crystal; space group; method; result
LaZrZnCd; I4/mmm; HSE06 hybrid DFT; volume 24.0 Å³ per atom
ordered YTiSi0.25Ge0.75; I4mm; MACE-MPA-0 (machine-learned potential); volume 20.7 Å³ per atom
CMo2; P-3m1; WC; volume 12.4 Å³ per atom
ScZnIn2; P4/mmm; r2SCAN meta-GGA; lowest optical phonon at the zone centre (negative if imaginary) 88.48 cm⁻¹